Relaxed structures from a DFT study of an N vacancy near the interface of SiO2 on the polar faces of GaN

They can include metastable forms and reference structures, such as a clean host or a free molecule. Learned potentials proposed many of the starting structures, and made any amorphous part.

A periodic cell (Ga79H6N74O73Si33, charge -2, net moment 1 μB), relaxed in r2SCAN:
265
Lattice="11.4786 0 0 -0.4415 11.4701 0 0.483 -0.349 25.1699" pbc="T T T"
N 2.346 8.881 0.428
N 8.516 7.228 0.469
N 4.635 11.152 0.595
N 9.419 4.22 0.689
N 6.28 4.934 0.745
N 3.277 5.776 0.726
N 0.162 6.511 0.717
N 5.465 8.064 0.66
N 1.936 0.501 0.847
N 1.058 3.51 0.848
N 10.755 9.607 0.801
N 7.766 10.441 0.789
N 10.359 1.236 0.886
N 7.228 1.978 0.89
N 4.159 2.755 0.979
Ga 10.301 7.777 1.247
Ga 4.129 9.38 1.241
Ga 8.051 5.474 1.27
Ga 1.924 7.096 1.278
Ga 7.276 8.613 1.251
Ga 1.076 10.123 1.324
Ga 6.793 0.163 1.392
Ga 3.768 0.913 1.382
Ga 9.013 2.469 1.438
Ga 11.16 4.772 1.373
Ga 5.051 6.279 1.407
Ga 0.607 1.744 1.504
Ga 2.813 4.036 1.452
Ga 9.499 10.933 1.476
Ga 5.921 3.245 1.552
N 7.362 8.609 3.141
N 8.089 5.526 3.247
N 1.942 7.072 3.242
N 10.323 7.807 3.221
N 4.164 9.326 3.223
N 6.786 0.162 3.34
N 3.734 0.906 3.349
N 11.177 4.749 3.32
N 5.047 6.36 3.344
N 1.077 10.097 3.271
N 0.631 1.713 3.413
N 8.985 2.467 3.38
N 2.816 4.015 3.374
N 9.486 10.897 3.388
N 5.908 3.253 3.458
Ga 0.166 6.55 3.907
Ga 8.572 7.296 3.898
Ga 2.413 8.836 3.937
Ga 10.79 9.575 3.944
Ga 7.702 10.366 3.942
Ga 1.955 0.403 3.974
Ga 10.332 1.21 4.03
Ga 7.22 1.941 4.028
Ga 4.127 2.703 4.02
Ga 1.042 3.509 4.007
Ga 9.396 4.27 3.973
Ga 6.333 5.078 4.029
Ga 3.277 5.821 3.964
Ga 5.646 8.168 4.02
Ga 4.591 11.063 4.004
N 1.919 0.394 5.915
N 1.002 3.475 5.928
N 9.352 4.26 5.916
N 3.198 5.75 5.888
N 0.118 6.535 5.866
N 8.535 7.29 5.855
N 2.332 8.824 5.879
N 10.763 9.585 5.889
N 7.685 10.39 5.891
N 10.309 1.193 5.963
N 7.172 1.953 5.957
N 4.106 2.674 5.958
N 6.243 5.135 5.971
N 4.568 10.961 5.961
Ga 7.091 8.559 6.304
Ga 2.771 3.99 6.549
Ga 11.14 4.748 6.525
Ga 1.894 7.037 6.505
Ga 10.27 7.819 6.526
Ga 6.757 0.13 6.562
Ga 3.693 0.842 6.563
Ga 0.613 1.683 6.579
Ga 8.952 2.459 6.565
Ga 5.861 3.288 6.573
Ga 8.034 5.55 6.595
Ga 1.039 10.092 6.574
Ga 9.438 10.852 6.559
Ga 4.857 6.491 6.681
Ga 4.146 9.04 6.664
N 1.925 7.049 8.437
N 7.158 8.551 8.408
N 6.771 0.147 8.511
N 3.651 0.911 8.501
N 0.62 1.678 8.521
N 8.953 2.443 8.494
N 5.87 3.228 8.515
N 2.747 4.02 8.476
N 11.137 4.732 8.456
N 10.255 7.811 8.473
N 1.022 10.1 8.54
N 9.439 10.834 8.503
N 8.041 5.505 8.561
N 4.991 6.248 8.637
N 4.117 9.328 8.649
Ga 0.15 6.532 8.998
Ga 10.31 1.177 9.11
Ga 7.188 1.94 9.144
Ga 4.065 2.733 9.058
Ga 9.384 4.218 9.145
Ga 8.483 7.306 9.144
Ga 7.662 10.318 9.12
Ga 4.552 11.145 9.124
Ga 1.912 0.407 9.248
Ga 0.998 3.484 9.154
Ga 3.208 5.773 9.205
Ga 5.468 8.025 9.221
Ga 2.319 8.8 9.169
Ga 10.748 9.559 9.191
Ga 6.274 4.978 9.267
N 4.008 2.768 10.942
N 0.215 6.548 10.867
N 10.323 1.179 10.999
N 7.154 1.942 11.096
N 0.962 3.532 11.097
N 9.371 4.186 11.088
N 3.231 5.793 11.122
N 2.363 8.802 11.117
N 7.723 10.346 11.073
N 4.544 11.171 11.094
N 8.5 7.272 11.153
N 10.79 9.49 11.19
N 1.943 0.406 11.267
N 6.226 4.949 11.286
N 5.494 8.055 11.255
Ga 4.131 9.358 11.44
Ga 11.13 4.848 11.59
Ga 10.338 7.632 11.613
Ga 6.804 0.141 11.7
Ga 3.739 1.046 11.721
Ga 8.969 2.376 11.72
Ga 5.739 3.104 11.72
Ga 9.515 10.878 11.703
Ga 2.73 4.019 11.772
Ga 8.034 5.442 11.762
Ga 1.885 7.011 11.803
Ga 0.536 1.729 11.892
Ga 7.271 8.625 11.896
Ga 1.069 10.057 11.896
Ga 4.916 6.276 11.967
O 10.659 5.978 13.077
O 4.874 2.009 13.197
H 2.752 3.942 13.298
H 1.673 6.893 13.309
O 6.092 11.174 13.414
O 10.116 11.275 13.395
O 8.83 1.852 13.46
O 8.179 5.296 13.561
O 1.363 9.673 13.647
O 7.431 8.921 13.705
O 4.742 6.38 13.808
Si 9.614 5.52 14.235
Si 9.636 0.754 14.334
Si 6.938 10.283 14.449
Si 4.928 2.37 14.793
O 6.026 3.586 14.875
Si 2.272 9.457 14.934
O 10.085 4.169 14.971
O 3.088 8.057 14.993
O 3.382 10.654 14.962
Si 3.868 6.644 15.136
O 8.167 11.176 15.056
O 3.483 2.863 15.329
O 2.766 5.44 15.343
O 9.62 6.757 15.293
O 10.517 1.569 15.448
O 5.39 1.13 15.721
O 0.937 3.418 15.689
O 5.879 10.064 15.681
Si 10.844 3.089 15.898
Si 2.445 3.957 15.915
O 7.334 5.785 16.038
Si 4.607 11.025 15.958
Si 6.743 4.258 16.161
O 1.411 9.555 16.29
Si 8.491 6.887 16.423
O 4.734 6.727 16.557
O 8.125 8.459 16.64
O 7.86 3.231 16.707
O 10.389 9.897 16.878
O 5.591 4.379 17.305
O 10.315 3.244 17.455
O 2.595 4.03 17.509
Si 0.392 9.607 17.503
Si 8.905 9.618 17.477
O 4.127 10.798 17.489
O 7.935 10.89 17.718
Si 5.229 5.867 17.858
O 9.08 6.429 17.863
Si 8.789 3.131 18.037
O 0.441 8.185 18.307
O 0.838 10.808 18.522
O 6.562 6.358 18.699
O 8.518 1.757 18.834
Si 2.683 4.816 18.895
O 4.025 5.735 18.928
Si 4.774 -0.167 19.008
Si 7.901 0.276 19.015
O 9.271 9.155 18.999
O 8.345 4.306 19.081
O 1.405 5.789 19.111
Si 8.107 5.914 19.052
O 6.311 0.293 19.174
O 3.885 1.171 19.247
Si 0.951 7.279 19.55
O 2.762 3.633 19.979
O 3.923 10.069 20.001
Si 1.111 -0.179 20.069
O 2.254 7.987 20.195
Si 3.055 2.084 20.307
Si 9.345 10.073 20.34
O 1.597 1.338 20.367
O 8.579 6.572 20.444
O 8.044 11.027 20.356
O 10.592 11.098 20.439
O 11.213 7.099 20.624
Si 2.8 9.332 20.92
O 1.543 10.345 21.04
Si 9.752 7.334 21.267
O 9.454 8.919 21.449
O 3.967 2.197 21.635
O 5.34 0.051 22.336
O 3.238 8.899 22.424
Si 4.854 1.508 22.788
O 9.672 6.749 22.792
O 5.753 8.988 23.375
O 6.088 2.27 23.52
O 4.951 4.493 23.502
O 11.095 4.63 23.524
O 1.136 7.686 23.52
O 9.836 2.266 23.588
O 8.393 4.425 23.622
O 2.369 5.079 23.568
O 7.01 6.599 23.628
O 7.819 -0.221 23.722
O 1.169 1.21 23.716
O 4.315 6.936 23.791
Si 2.328 8.72 23.782
O 8.371 8.669 23.819
Ga 5.632 10.727 23.777
O 9.951 10.698 23.761
Ga 0.8 5.928 23.94
Si 8.566 7.077 23.923
O 1.735 10.242 23.854
O 3.731 1.112 23.951
Si 9.83 3.8 24.04
Ga 6.634 4.03 23.975
Ga 10.903 0.929 24.094
Si 3.82 5.412 24.105
Si 5.772 7.594 24.073
Si 8.487 10.221 24.198
Si 2.366 0.319 24.265
H 7.674 1.602 25.034
H 1.554 3.113 24.995
H 11.19 9.369 24.953
H 4.713 2.418 25.134

A periodic cell (Ga79H6N74O73Si33, charge -2, net moment 1 μB), relaxed in r2SCAN:
265
Lattice="11.4786 0 0 -0.4415 11.4701 0 0.483 -0.349 25.1699" pbc="T T T"
N 2.303 8.849 0.422
N 8.447 7.21 0.511
N 4.601 11.104 0.599
N 9.378 4.182 0.676
N 6.267 4.855 0.679
N 3.193 5.719 0.65
N 0.106 6.482 0.705
N 5.404 8.002 0.653
N 1.892 0.457 0.846
N 0.999 3.462 0.83
N 10.717 9.565 0.836
N 7.721 10.341 0.847
N 10.314 1.183 0.906
N 7.209 1.913 0.881
N 4.115 2.712 0.94
Ga 4.084 9.332 1.238
Ga 8.014 5.434 1.262
Ga 4.987 6.162 1.28
Ga 1.877 7.063 1.254
Ga 10.244 7.74 1.276
Ga 1.04 10.083 1.345
Ga 6.765 0.109 1.401
Ga 3.727 0.874 1.359
Ga 8.981 2.436 1.441
Ga 2.761 3.986 1.409
Ga 11.118 4.741 1.362
Ga 7.167 8.539 1.367
Ga 0.565 1.7 1.508
Ga 5.888 3.178 1.499
Ga 9.454 10.883 1.512
N 8.07 5.514 3.239
N 4.962 6.131 3.165
N 1.901 7.064 3.224
N 4.132 9.293 3.219
N 6.776 0.126 3.346
N 3.7 0.879 3.321
N 2.76 3.954 3.333
N 11.154 4.739 3.311
N 10.235 7.792 3.257
N 7.137 8.529 3.312
N 1.049 10.066 3.297
N 0.592 1.677 3.416
N 8.972 2.455 3.383
N 5.89 3.169 3.404
N 9.426 10.849 3.424
Ga 6.324 4.981 3.938
Ga 3.208 5.755 3.897
Ga 0.123 6.549 3.906
Ga 1.933 0.384 3.975
Ga 10.298 1.178 4.039
Ga 7.215 1.906 4.019
Ga 4.103 2.679 3.985
Ga 1.003 3.479 3.996
Ga 9.382 4.263 3.972
Ga 8.473 7.291 3.978
Ga 5.352 7.866 4.018
Ga 2.407 8.821 3.964
Ga 10.761 9.555 3.972
Ga 7.639 10.307 4.004
Ga 4.573 11.062 3.971
N 3.212 5.782 5.833
N 1.934 0.416 5.915
N 7.226 1.981 5.947
N 4.114 2.728 5.924
N 1.018 3.5 5.918
N 9.392 4.307 5.915
N 6.339 5.028 5.88
N 0.133 6.593 5.867
N 8.421 7.388 5.938
N 2.523 8.872 5.919
N 10.812 9.601 5.918
N 7.712 10.417 5.939
N 4.604 11.163 5.916
N 10.328 1.218 5.971
Ga 5.024 6.434 6.294
Ga 5.889 3.268 6.548
Ga 2.789 4.033 6.522
Ga 11.177 4.793 6.522
Ga 1.951 7.1 6.486
Ga 10.243 7.853 6.546
Ga 6.812 0.199 6.58
Ga 3.692 0.927 6.551
Ga 0.632 1.709 6.58
Ga 8.989 2.504 6.568
Ga 8.06 5.584 6.593
Ga 1.12 10.1 6.583
Ga 9.478 10.879 6.582
Ga 7.022 8.731 6.691
Ga 4.44 9.341 6.662
N 2.794 4.077 8.445
N 5.057 6.382 8.392
N 1.965 7.107 8.413
N 6.82 0.204 8.535
N 3.69 0.962 8.493
N 0.666 1.731 8.523
N 8.995 2.491 8.499
N 5.905 3.286 8.493
N 11.18 4.782 8.454
N 10.305 7.851 8.491
N 1.067 10.148 8.545
N 9.491 10.891 8.529
N 8.088 5.562 8.561
N 7.283 8.63 8.649
N 4.166 9.387 8.645
Ga 4.102 2.787 9.039
Ga 0.205 6.579 8.999
Ga 10.361 1.235 9.125
Ga 1.049 3.543 9.144
Ga 9.427 4.266 9.146
Ga 3.3 5.854 9.091
Ga 2.376 8.854 9.148
Ga 4.597 11.211 9.143
Ga 7.227 2.007 9.155
Ga 6.294 5.073 9.179
Ga 8.57 7.337 9.225
Ga 5.52 8.086 9.219
Ga 10.796 9.603 9.204
Ga 7.733 10.42 9.224
Ga 1.955 0.455 9.251
N 4.052 2.817 10.921
N 0.262 6.596 10.873
N 10.378 1.236 11.016
N 3.315 5.859 11.02
N 7.195 2.008 11.108
N 1.019 3.59 11.087
N 9.421 4.234 11.088
N 2.415 8.856 11.102
N 4.591 11.228 11.102
N 6.263 5.025 11.223
N 8.567 7.315 11.217
N 10.838 9.541 11.204
N 7.777 10.433 11.158
N 1.991 0.456 11.274
N 5.535 8.104 11.253
Ga 4.179 9.413 11.44
Ga 11.181 4.895 11.597
Ga 3.783 1.105 11.729
Ga 9.016 2.428 11.733
Ga 5.776 3.178 11.683
Ga 2.794 4.101 11.721
Ga 10.404 7.682 11.651
Ga 9.58 10.937 11.741
Ga 6.839 0.216 11.75
Ga 8.073 5.484 11.756
Ga 1.96 7.051 11.752
Ga 0.596 1.792 11.894
Ga 4.958 6.332 11.949
Ga 7.316 8.677 11.909
Ga 1.121 10.1 11.897
O 10.712 5.993 13.104
O 4.889 2.046 13.184
H 2.857 4.084 13.249
H 1.794 6.874 13.259
O 10.612 -0.152 13.434
O 6.078 11.213 13.446
O 8.855 1.869 13.463
O 8.211 5.298 13.55
O 1.378 9.664 13.643
O 7.42 8.951 13.725
O 4.764 6.388 13.792
Si 9.639 5.535 14.239
Si 9.658 0.78 14.354
Si 6.939 10.315 14.467
Si 4.928 2.391 14.784
O 6.036 3.595 14.883
Si 2.281 9.454 14.937
O 10.087 4.188 14.995
O 3.122 8.069 14.986
O 3.374 10.666 14.977
Si 3.892 6.653 15.123
O 8.179 11.202 15.058
O 3.477 2.887 15.304
O 2.778 5.46 15.336
O 9.625 6.774 15.297
O 10.521 1.594 15.48
O 5.369 1.151 15.724
O 0.94 3.447 15.703
O 5.885 10.095 15.702
Si 10.849 3.115 15.924
Si 2.452 3.981 15.913
O 7.352 5.776 16.043
Si 4.602 11.044 15.967
Si 6.755 4.253 16.174
O 1.408 9.518 16.291
Si 8.499 6.883 16.434
O 4.758 6.726 16.547
O 7.864 3.22 16.723
O 8.119 8.452 16.659
O 10.389 9.874 16.89
O 5.602 4.382 17.317
O 10.319 3.264 17.481
O 2.613 4.05 17.506
Si 0.393 9.581 17.509
Si 8.906 9.605 17.495
O 4.126 10.803 17.497
O 7.95 10.887 17.732
Si 5.241 5.875 17.858
O 9.089 6.423 17.874
Si 8.792 3.131 18.056
O 0.433 8.166 18.326
O 0.841 10.788 18.52
O 6.572 6.367 18.702
O 8.525 1.754 18.852
Si 2.699 4.824 18.9
O 4.032 5.754 18.926
Si 4.781 -0.179 19.019
Si 7.911 0.27 19.03
O 9.267 9.139 19.017
O 8.338 4.305 19.095
O 1.414 5.783 19.137
Si 8.112 5.915 19.065
O 6.319 0.28 19.185
O 3.889 1.157 19.257
Si 0.943 7.269 19.576
O 2.793 3.631 19.972
O 3.932 10.05 20.006
Si 1.11 -0.178 20.059
O 2.235 7.996 20.221
O 1.574 1.353 20.325
Si 3.044 2.075 20.297
Si 9.348 10.056 20.357
O 8.051 11.018 20.372
O 10.598 11.078 20.446
O 8.578 6.564 20.464
O 11.206 7.077 20.652
Si 2.797 9.339 20.933
O 1.566 10.384 21.044
Si 9.746 7.318 21.301
O 9.459 8.906 21.471
O 3.924 2.157 21.648
O 5.335 0.006 22.325
O 3.209 8.908 22.447
Si 4.817 1.449 22.781
O 9.653 6.733 22.831
O 5.724 8.95 23.364
O 6.041 2.219 23.518
O 4.918 4.457 23.461
O 11.064 4.575 23.515
O 2.317 5.057 23.476
O 1.101 7.647 23.507
O 9.797 2.208 23.595
O 8.368 4.372 23.566
O 6.978 6.555 23.633
O 1.121 1.175 23.723
O 7.789 -0.263 23.795
O 4.282 6.897 23.757
O 8.313 8.633 23.814
Si 2.276 8.692 23.783
O 9.911 10.637 23.82
Ga 5.599 10.684 23.783
O 3.693 1.023 23.935
Ga 6.608 3.979 23.926
Ga 0.754 5.889 23.92
Si 8.523 7.053 23.95
O 1.639 10.196 23.859
Si 9.792 3.75 24.023
Si 3.765 5.371 24.034
Ga 10.859 0.875 24.115
Si 5.735 7.554 24.06
Si 2.31 0.267 24.263
Si 8.446 10.158 24.253
H 7.678 1.521 25.025
H 1.476 3.05 24.978
H 11.15 9.334 24.99
H 4.674 2.376 25.095

A periodic cell (Ga79H6N74O73Si33, charge -1), relaxed in r2SCAN:
265
Lattice="11.4786 0 0 -0.4415 11.4701 0 0.483 -0.349 25.1699" pbc="T T T"
N 2.241 8.883 0.383
N 8.426 7.238 0.517
N 4.574 11.181 0.547
N 9.359 4.214 0.706
N 3.207 5.784 0.724
N 0.087 6.517 0.716
N 5.376 8.063 0.663
N 1.86 0.498 0.83
N 6.22 4.93 0.758
N 10.668 9.597 0.828
N 7.689 10.38 0.836
N 10.288 1.214 0.918
N 7.173 1.964 0.897
N 0.995 3.507 0.863
N 4.083 2.775 0.961
Ga 4.012 9.416 1.133
Ga 3.693 0.931 1.331
Ga 7.991 5.466 1.284
Ga 1.853 7.099 1.264
Ga 10.219 7.768 1.269
Ga 0.989 10.127 1.309
Ga 6.731 0.146 1.379
Ga 11.101 4.774 1.373
Ga 4.979 6.273 1.402
Ga 7.145 8.579 1.355
Ga 0.54 1.738 1.509
Ga 8.953 2.462 1.45
Ga 5.855 3.228 1.534
Ga 2.747 4.051 1.462
Ga 9.411 10.914 1.518
N 3.961 9.438 3.063
N 1.877 7.071 3.241
N 10.218 7.794 3.25
N 6.729 0.141 3.334
N 3.641 0.954 3.308
N 11.131 4.747 3.325
N 8.046 5.511 3.263
N 4.986 6.344 3.344
N 7.115 8.544 3.305
N 0.957 10.112 3.264
N 0.554 1.71 3.427
N 8.932 2.456 3.396
N 5.853 3.227 3.442
N 2.759 4.037 3.392
N 9.361 10.858 3.438
Ga 0.105 6.546 3.913
Ga 2.298 8.858 3.886
Ga 4.501 11.126 3.914
Ga 1.888 0.406 3.955
Ga 10.261 1.179 4.037
Ga 7.169 1.916 4.015
Ga 4.069 2.72 4.01
Ga 0.995 3.507 4.009
Ga 9.362 4.256 3.975
Ga 6.297 5.043 3.999
Ga 3.237 5.833 3.989
Ga 8.464 7.282 3.953
Ga 5.242 8.225 3.999
Ga 10.7 9.559 3.954
Ga 7.576 10.298 4.012
N 2.312 8.839 5.849
N 1.888 0.388 5.907
N 1.036 3.474 5.94
N 9.405 4.211 5.924
N 6.352 4.951 5.936
N 3.36 5.833 5.936
N 0.165 6.512 5.882
N 8.556 7.23 5.904
N 10.735 9.55 5.904
N 4.53 11.128 5.882
N 10.275 1.125 5.982
N 7.185 1.876 5.95
N 4.084 2.702 5.958
N 7.566 10.187 5.967
Ga 4.207 9.223 6.25
Ga 3.646 0.894 6.545
Ga 8.943 2.426 6.545
Ga 11.173 4.727 6.536
Ga 1.957 7.045 6.497
Ga 10.292 7.775 6.539
Ga 6.748 0.076 6.558
Ga 0.594 1.672 6.559
Ga 5.873 3.192 6.56
Ga 2.807 4.044 6.562
Ga 8.09 5.474 6.6
Ga 1.013 10.084 6.558
Ga 9.364 10.76 6.553
Ga 5.221 6.387 6.671
Ga 7.078 8.308 6.665
N 1.954 7.017 8.43
N 4.185 9.254 8.413
N 6.787 0.105 8.522
N 3.661 0.875 8.5
N 0.619 1.649 8.52
N 8.937 2.426 8.477
N 5.868 3.196 8.514
N 2.741 3.99 8.505
N 11.161 4.695 8.484
N 10.288 7.769 8.5
N 1.038 10.069 8.537
N 9.45 10.785 8.504
N 8.06 5.477 8.578
N 5.013 6.217 8.638
N 7.247 8.529 8.639
Ga 10.285 1.144 9.014
Ga 0.19 6.502 9.001
Ga 7.178 1.909 9.132
Ga 4.072 2.701 9.061
Ga 9.396 4.19 9.139
Ga 2.398 8.779 9.069
Ga 4.562 11.062 9.055
Ga 1.924 0.371 9.202
Ga 1 3.439 9.175
Ga 3.235 5.746 9.195
Ga 8.547 7.247 9.235
Ga 5.484 7.998 9.213
Ga 10.771 9.517 9.198
Ga 7.696 10.313 9.186
Ga 6.296 4.941 9.276
N 10.256 1.154 10.899
N 0.246 6.493 10.871
N 4.01 2.733 10.951
N 2.405 8.777 11.041
N 7.146 1.921 11.087
N 9.381 4.174 11.084
N 3.238 5.734 11.128
N 7.767 10.345 11.143
N 4.556 11.114 11.07
N 0.925 3.404 11.205
N 8.541 7.233 11.221
N 10.817 9.46 11.246
N 1.945 0.379 11.268
N 6.244 4.918 11.294
N 5.503 8.025 11.26
Ga 4.15 9.313 11.476
Ga 11.131 4.813 11.606
Ga 6.811 0.125 11.695
Ga 3.766 1.006 11.692
Ga 0.461 1.553 11.682
Ga 8.941 2.382 11.67
Ga 5.743 3.084 11.739
Ga 10.38 7.573 11.675
Ga 9.563 10.878 11.69
Ga 2.737 3.967 11.802
Ga 8.045 5.413 11.798
Ga 1.917 6.989 11.772
Ga 7.293 8.591 11.899
Ga 1.128 10.002 11.879
Ga 4.933 6.239 11.968
O 10.681 5.994 13.079
O 10.961 0.283 13.205
O 4.915 2.024 13.213
H 2.73 3.882 13.327
H 1.699 6.979 13.283
O 8.957 1.976 13.442
O 6.192 11.268 13.44
O 8.222 5.262 13.589
O 1.515 9.75 13.631
O 7.42 8.912 13.701
O 4.814 6.347 13.802
Si 9.83 0.901 14.261
Si 9.646 5.549 14.259
Si 7.072 10.333 14.406
Si 4.989 2.407 14.809
O 8.485 11.111 14.769
O 6.085 3.622 14.883
O 3.184 8.067 14.931
Si 2.4 9.482 14.933
O 10.169 4.231 15.01
O 3.549 10.64 14.974
Si 3.941 6.651 15.123
O 3.541 2.898 15.338
O 2.816 5.47 15.319
O 9.648 6.811 15.28
O 10.591 1.647 15.483
O 1.007 3.453 15.704
O 6.101 10.214 15.719
O 5.458 1.185 15.752
Si 2.514 4.001 15.927
Si 10.916 3.166 15.957
O 7.382 5.833 16.039
Si 4.747 11.068 15.983
Si 6.801 4.301 16.169
O 1.515 9.554 16.275
Si 8.536 6.934 16.433
O 4.791 6.755 16.546
O 8.191 8.51 16.646
O 7.933 3.288 16.713
O 10.487 9.883 16.856
O 5.65 4.421 17.314
O 10.378 3.31 17.5
O 2.662 4.101 17.511
Si 0.488 9.602 17.492
Si 9.007 9.647 17.482
O 4.234 10.799 17.495
O 8.089 10.967 17.683
Si 5.286 5.912 17.862
O 9.132 6.466 17.865
Si 8.84 3.188 18.061
O 0.513 8.188 18.307
O 0.918 10.816 18.497
O 6.617 6.417 18.692
O 8.572 1.809 18.843
Si 2.751 4.866 18.911
O 4.081 5.801 18.93
Si 4.865 -0.172 19.024
Si 7.997 0.309 18.999
O 9.351 9.18 19.002
O 8.384 4.358 19.098
Si 8.155 5.967 19.063
O 6.407 0.283 19.153
O 1.46 5.812 19.157
O 3.976 1.167 19.268
Si 0.991 7.302 19.583
Si 1.181 -0.136 20.032
O 2.865 3.662 19.96
O 4.01 10.057 20.009
O 2.279 8.033 20.227
O 1.636 1.397 20.281
Si 3.112 2.106 20.284
Si 9.423 10.095 20.347
O 8.129 11.057 20.341
O 10.673 11.114 20.427
O 8.612 6.624 20.457
O 11.239 7.118 20.644
Si 2.853 9.374 20.935
O 1.642 10.442 21.024
Si 9.783 7.361 21.306
O 9.511 8.953 21.469
O 3.957 2.216 21.651
O 5.332 0.066 22.315
O 3.209 8.945 22.464
Si 4.819 1.502 22.8
O 9.654 6.763 22.829
O 5.719 8.985 23.376
O 4.888 4.473 23.519
O 11.044 4.604 23.541
O 1.06 7.678 23.468
O 9.756 2.248 23.622
O 6.039 2.26 23.561
O 8.342 4.431 23.637
O 2.306 5.086 23.57
O 6.964 6.587 23.64
O 1.09 1.233 23.724
O 7.791 -0.227 23.772
O 4.275 6.925 23.775
Si 2.224 8.734 23.761
O 8.318 8.657 23.808
O 1.597 10.244 23.834
Ga 5.6 10.731 23.757
O 9.904 10.672 23.822
O 3.668 1.071 23.928
Ga 0.73 5.929 23.931
Si 8.515 7.073 23.947
Ga 6.58 4.033 23.984
Ga 10.832 0.915 24.119
Si 9.771 3.787 24.055
Si 3.761 5.412 24.1
Si 5.724 7.587 24.069
Si 2.281 0.315 24.244
Si 8.435 10.187 24.239
H 7.631 1.588 25.041
H 1.496 3.106 25.01
H 11.079 9.372 24.983
H 4.638 2.467 25.116
